DFT results

At the r2SCAN+rVV10 level, C4H14F4N2O2V [P-1] shows a distance to the next valence band of its spin of 0.00 eV.
At the r2SCAN level, Hf3OZn [Cmcm] shows an elastic constant (C44) of 62.7 GPa, an elastic constant (C55) of 111 GPa and an elastic constant (C66) of 140 GPa.
According to r2SCAN shifted to the HSE06 gap, CdMgO4Pb [Imma] has a theoretical onset above band gap of 0.17 eV, an onset of direct absorption at 10 per μm of 3.00 eV, a direct absorption at 589 nm of 0.14 per μm and an efficiency of an ideal solar cell 0.5 μm thick by direct absorption of 17.4 %.
According to r2SCAN+rVV10, GaMnSe3 [C2/m] has a largest spin moment within a sphere of 3.82 μB.
At the r2SCAN level, La2NNiPt [P4/mmm] shows an electrons per atom (filled shells, La 5d) of 1.9, a band centre from the Fermi level (filled shells, La 5d) of -2.91 eV, an electrons per atom (filled shells, La 4f) of 0.2, a band centre from the Fermi level (filled shells, La 4f) of -2.46 eV, an electrons per atom (filled shells, Ni 3d) of 8.6 and a band centre from the Fermi level (filled shells, Ni 3d) of -2.19 eV.
According to r2SCAN, Na6O4Ra [P4_2/nmc] has a theoretical least direct gap of 1.94 eV and a theoretical band gap with spin-orbit coupling of 1.79 eV.
At the r2SCAN level, La2Rh4P3 [I-4m2] shows a plasma frequency of 2.11 eV, a rms Fermi velocity of 3.38 ×10⁵ m/s, a resistivity times mean free path of 38.2 ×10⁻¹⁶ Ω m², a lowest plasma frequency of 1.18 eV, a highest plasma frequency of 2.45 eV and a resistivity times mean free path along best axis of 28.8 ×10⁻¹⁶ Ω m².
At the r2SCAN+rVV10 level, Se2Te [P2_1] shows an electron density of states mass of 0.92 m_e, an effective density of conduction states at 300 K of 2.2e+19 per cm³, a distance to the next conduction band of 0.40 eV, a hole mass of 0.36 m_e, a hole density of states mass of 1.2 m_e and an effective density of valence states at 300 K of 3.1e+19 per cm³.
At the r2SCAN+rVV10 level, KSbTe3Zn [P2_1/m] shows a quadrupole coupling size (Zn) of 3.27 MHz, a highest NQR line (Zn) of 0.967 MHz, a field gradient Vzz (Sb) of -5.60 ×10²¹ V/m², a field gradient's asymmetry (Sb) of 0.27, a quadrupole coupling size (Sb) of 73.5 MHz and a highest NQR line (Sb) of 21.7 MHz.
According to r2SCAN, AlCr4V [P4/mmm] has an absorption of a small sphere in water (400 to 700 nm) of 8.2 μm²/μm³ and an absorption of a small sphere in water (700 to 1350 nm) of 2.8 μm²/μm³.
According to r2SCAN+U, 6H-MnO3Sr [P6_3/mmc] has an electron density of states mass of 7.3 m_e, an effective density of conduction states at 300 K of 4.9e+20 per cm³, a distance to the next conduction band of its spin of 0.00 eV, a hole mass of 1.6 m_e, a hole density of states mass of 1.5 m_e and an effective density of valence states at 300 K of 4.7e+19 per cm³.
At the r2SCAN level, La3Mn2N5 [Immm] shows a mean Bader basin volume (La) of 18.4 Å³, a mean Bader basin volume (Mn) of 11.5 Å³ and a mean Bader basin volume (N) of 13.5 Å³.
According to r2SCAN, CuLaPt2Ti [I-4m2] has a unscreened plasma energy of free electrons of 3.26 eV, a least unscreened plasma energy over polarisations of 2.53 eV, a lowest plasmon of 11.74 eV, a sunlight absorbed by an opaque piece of 43 %, a daylight through a 10 nm film of 23 % and a width of hyperbolic range of 0.00 eV.
According to r2SCAN, Ca2InGa [P4/mmm] has a mean interband ε2 from 800 to 2500 nm of 13.
According to r2SCAN+rVV10, C15H9BrCl2O [P2_1] has a mean Bader basin volume (C) of 10.4 Å³, a mean Bader basin volume (H) of 6.2 Å³, a mean Bader basin volume (O) of 19.0 Å³, a mean Bader basin volume (Br) of 35.8 Å³ and a mean Bader basin volume (Cl) of 30.4 Å³.
At the r2SCAN level, MnFe5Al4 [Pmm2] shows a mean Bader basin volume (Mn) of 12.6 Å³, a mean Bader basin volume (Fe) of 15.4 Å³ and a mean Bader basin volume (Al) of 9.7 Å³.
According to r2SCAN+rVV10, Rb8CmO6 [P-1] has an energy of formation of -1.52 eV per atom.
According to r2SCAN with spin–orbit coupling, AsMgPSr2 [Cmc2_1] has a r2SCAN gap with the coupling of 1.50 eV.
At the r2SCAN+rVV10 level, RhSb2Y6 [P-62m] shows a site moments (Rh) of 0.15 μB.
At the r2SCAN level, Pt3Rh [Pm-3m] shows a bulk modulus of 238 GPa.
According to r2SCAN+rVV10, Cs2ScTe4Y [P2/m] has a nearest neighbours (Sc–Te) of 2.98 Å, a nearest neighbours (Y–Te) of 3.08 Å and a nearest neighbours (Cs–Te) of 3.72 Å.
According to r2SCAN, IO8PaS2 [P-3m1] has a volume of 16.8 Å³ per atom.
According to r2SCAN, Rh7Ru5 [Cmmm] has a mean Bader charge (Ru) of 0.14 e and a mean Bader charge (Rh) of -0.10 e.
According to r2SCAN, Ta3Ti2W [P-1] has a resistivity times mean free path along worst axis of 12.1 ×10⁻¹⁶ Ω m².